Calculated properties

According to B3LYP-D4/C-PCM with no outer waters, aqueous [Hg(C2H4NO2)2(H2O)2] (distorted octahedral, singlet, ligand bound by 2 amine N and 2 carboxyl O; ligand, in any protonation state: glycinate) has a Hg–N coordination bond length for the ligand's amine group of 2.173 Å, a distance from the Hg center to the coordinated carboxyl oxygen of 2.565 Å and a Hg–O(water) bond distance of 2.795 Å.